Calculated properties

- RuI3Br (P21/m): r2SCAN+rVV10 shifted to the HSE06 gap computed absorption threshold measured from the band-gap energy 0.32 eV, direct absorption edge (α = 10 μm⁻¹) 1.16 eV, direct optical absorption coefficient α at λ = 589 nm 30 per μm, ideal PCE at 0.5 μm absorber thickness (direct transitions only) 18.0 %
- Ca4ZnIn2 (R-3m, rhombohedral): DFT-r2SCAN imaginary part of the interband dielectric function at 0.5 eV 53, imaginary part of the interband dielectric function at 0.75 eV 38, imaginary part of the interband dielectric function at 1 eV 30, imaginary part of the interband dielectric function at 1.25 eV 21, imaginary part of the interband dielectric function at 1.5 eV 17, imaginary part of the interband dielectric function at 2 eV 12
- WRh4Pt4 (I4/mmm): DFT-r2SCAN shear modulus of elasticity 138 GPa, Young's modulus of elasticity 356 GPa, lateral contraction ratio ν 0.29, density 17.4 g/cm3, B 289 GPa, universal anisotropy index A^U 0.29
- La5Pd2Bi (I4/mcm, tetragonal): DFT-r2SCAN first-neighbor distance r(La–Pd) 3.12 angstrom, first-neighbor distance r(La–Bi) 3.52 angstrom